DFT results

Formula & System & Theory & Remark & Activation energy from the adsorbed state [eV] & Saddle-point energy relative to the isolated reactants [eV] \\
\hline
amorphous Si3N4 with 4.3 NH2 and 4.3 NH per nm² & reaction N-H* + PH3 → N-PH2* + H2, 1.16 nm² cell & rev-vdW-DF2//r²SCAN+rVV10 & r2SCAN+rVV10 missed its lab check on barriers; its edge-sharing tetrahedra may be unusually reactive; one patch of a glass that a learned potential made; the slab has a lower form & 2.25 & 1.94 \\